At the r2SCAN+rVV10 level, one lead atom on free-standing monolayer 1H-WS2 with oxygen in place of one sulfur of the upper face (where the adatom comes to rest from above, 2D periodic sheet model with 81 atoms) shows an absolute HOMO level on the vacuum scale, atom side of -4.19 eV and a LUMO level, with the atom-side vacuum level as zero of -3.88 eV.
According to binary-encounter-Bethe (BEB) theory on G0W0 levels//ωB97X-D3(BJ), gaseous TiF(OH)3 (name: fluorotrihydroxotitanium) (remark: not checked against measurements) has a maximum total EI cross section of 10.7 Å² and an electron energy E_max at peak ionization cross section of 98 eV.
According to r2SCAN+rVV10, the ligand transfer F* + Sn(acac)2 → acac* + SnF(acac), which hands acac to a top Al atom (originally bonded to 2 O and 2 F) on fluorinated (0001)-oriented alpha-phase Al2O3, fluorine areal density 10.2×10¹⁴ cm⁻² (lateral cell area of 1.37 nm²) (remark: the saddle covers only part of the step; the saddle may be that of another motion; the starting site has a lower form) has a TS Bader partial charge on the reacting Al atom of 2.60 e, a TS Bader partial charge on the reacting F atom of -0.88 e and a TS Bader partial charge on the reacting Sn atom of 1.47 e.
At the DFT-r2SCAN level, an O atom (neighbours In at 2.11 Å (which has 5 O), In at 2.13 Å (6 O), In at 2.24 Å (5 O), In at 2.45 Å (7 O); 2.63 Å from the defect) at interstitial H (charge -1; as H on metal; nearest metals Zn at 1.6 Å, In at 2.0 Å, In at 2.7 Å, Ga at 3.1 Å and In at 3.4 Å) in a-In–Ga–Zn–O with cation ratio In:Ga:Zn = 3:1:1 (remark: such values missed their lab check; a learned potential made the glass; usually not the lowest form at this charge) shows an oxygen-17 quadrupolar coupling C_Q of 2.97 MHz and an asymmetry parameter of the nuclear quadrupole interaction of 0.70.
At the LAK on r2SCAN geometries level, a metal with a share of the trapped electrons at an O vacancy (charge 0) in a-In–Ga–Zn–O with cation ratio In:Ga:Zn = 2:1:2 (remark: such values missed their lab check; a learned potential made the glass; some sites may ionize in a larger cell; some sites include a lasting rearrangement of the glass) shows a largest absolute ⁷¹Ga NQCC (C_Q) across 16 sites where that atom is Ga of 34.6 MHz, a site-to-site variation (1σ) in the magnitude of the ⁷¹Ga nuclear quadrupole coupling constant C_Q among 16 gallium sites of 6.1 MHz and an average absolute ⁷¹Ga C_Q of the 13 Ga sites with 3 O bonds of 19.0 MHz.
According to DFT-HSE06, an O vacancy near the interface of SiO2 on the (0001) and (000-1) faces of 4H-SiC (a-SiO2/4H-SiC(000-1) (C face), interface 2, 1.7 Å into the a-SiO2, site with 2 Si neighbours, EF = E_VBM(4H-SiC), vs. O2 molecules) (remark: one site in one model; involves a charge that breaks a bond of the interface's own; not checked against measurements) has a formation energy (q = -1) of 8.34 eV and a formation energy (q = -2) of 11.73 eV.
According to DD-RSH-CAM, interstitial Fe in zinc-blende ZnS in F-43m (remark: a lower state may be missing; less sure for a partly filled d or f shell; a charge may not be stable; this method missed its lab check) has a triple donor level (3+/2+) above Ev of 0.06 eV and a triple donor level (3+/2+) below Ec of 4.04 eV.
At the r2SCAN-D4/SMD//B3LYP-D4 level, water-induced rupture of the Si–Si bond in the model SiGe cluster SiF3-Si(SiH3)(GeH3)2 in aqueous medium (associative reaction in pure water with 3 more waters included explicitly, alternative to the lowest route found) (remark: this method missed its lab check) shows a ΔG‡(25 °C, largest rise from reactants or any earlier minimum) of 68.1 kJ mol⁻¹.
At the DFT-HSE06 level, the La–N complex (La_Zr–N_O) in zircon-type ZrSiO4 (charge 0, spin 1, about Cs symmetry, nucleus: N with 1 Si at 1.79 Å, 1 Zr at 2.29 Å and 1 La at 2.67 Å, part of the defect and with the most spin) (remark: the ground state is unsure) shows an isotropic part of the nitrogen-14 hyperfine tensor of 21.0 MHz, a ¹⁴N anisotropic hyperfine constant b (A∥ = a + 2b) of -20.9 MHz, a ¹⁴N quadrupole coupling constant e²qQ/h of -5.26 MHz, a nuclear quadrupole coupling asymmetry η of 0.03, a Voronoi spin population of the atom of 1.695 electrons and a l = 0 projected spin population in the atom's PAW sphere of 0.037 electrons.
According to r2SCAN + T-matrix, an In-for-B substitution in zinc-blende boron arsenide (zero net charge) (remark: not checked against measurements) has a lowest resonance frequency of phonon scattering from scattering phase shifts, sharp and broad resonances alike of 2.9 THz.
According to RPBE ΔSCF on r2SCAN+rVV10 geometries, a C atom (bonded to H and 2 O, and to Al of the surface) of intact adsorbed HCOOH on bare (111)-oriented aluminum surface (coverage = 0.91/nm2) (remark: not checked against measurements) has a work-function-corrected C 1s binding-energy shift (φ of the adsorbate-free surface added) relative to C coordinated by H and 2 O in the free HCOOH molecule of -5.11 eV.
According to PBEsol ΔSCF on r2SCAN+rVV10 geometries, an N atom (in C6H14N; bonded to 2 C, and to Ti of the surface) of the adsorbed product of the step SiH3* → SiH2* + H* (earlier: SiH3(NiPr2) dissociates at its bond to NiPr2) on pristine anatase TiO2(101) (coverage = 0.86/nm2) (remark: not checked against measurements; the product may have lower forms) has a shift in N 1s binding energy from that of N bonded to 2 C and Si in SiH3(NiPr2) vapor of -0.97 eV.
At the r2SCAN+rVV10 level, a •As≡Ga3 center near the interface of HfO2 on GaAs(110) (1.2 Å into the GaAs from interface 2, the lower (110) face of GaAs against HfO2, total charge 0, reaction: As• + NH3 → As-NH2 + H) (remark: one path at one site in one model; the released atom ends up bonded, not free; more than one step, with one saddle converged; not checked against measurements) shows a forward activation energy of 2.26 eV.
At the ωB97M-V//ωB97X-D3(BJ) level, the gas-phase formation of Al(CH3O)2Cl and CH4 from Al(CH3O)(CH3)Cl and CH3OH by protonolysis (remark: this method missed its lab check on activation energies) shows an activation enthalpy at 298 K relative to the separated reactants on the singlet surface of -12.7 kJ mol⁻¹.
According to DFT-r2SCAN, an O atom (bonded to 3 In and 1 Zn; to 2 In and 2 Zn without the defect; 3.17 Å from the defect) at an O vacancy (charge +2; the missing O was bonded to 3 In and 1 Zn; nearest metals In at 2.0 Å, Zn at 2.3 Å, In at 2.4 Å, In at 2.7 Å and In at 3.5 Å) in amorphous In-Zn oxide (In:Zn = 1:3) (remark: not checked against measurements; a learned potential made the glass; includes a lasting rearrangement of the glass; without the cell's charged background, about 0.2 eV higher per unit of positive charge; with the core hole its sign may differ) has an initial-state ΔBE(O 1s) vs. the O mean in the defect-free film of 0.03 eV and a change in the atom's initial-state O 1s binding energy on introducing the defect of 0.07 eV.
At the r2SCAN with semicore states level, a Zn atom (bonded to 4 O at 1.89 to 2.02 Å) (the higher in coupling of 2 such) in amorphous Ga-Zn oxide (Ga:Zn = 1:2) (defect-free, quenched sample 7) (remark: such values missed their lab check; a learned potential made the glass) shows a ⁶⁷Zn quadrupolar coupling constant C_Q of 26.3 MHz.